rev-vdW-DF2//r²SCAN+rVV10 gives the reaction Ru(dmbd)(CO)3 → C9H9O3Ru* + H* (by C-H scission, on the surface's metal atoms; Ru(dmbd)(CO)3 = tricarbonyl(2,3-dimethylbutadiene)ruthenium) on (2×2)-O/Ru(0001) with 1/4 ML of O at hcp sites (1.01 nm² surface unit cell) (remark: not checked against measurements) an energy change of reaction from isolated reactants to adsorbed products of -1.80 eV.